Computed values

Cu4Zr3Pd (space group #229); PBEsol; density of electronic states g(E) within roughly 0.4 eV on either side of the Fermi level 0.891 states/eV per atom
Si7C (space group #215); PET-OMat-S (machine-learned potential); formation energy per atom 0.2 eV atom⁻¹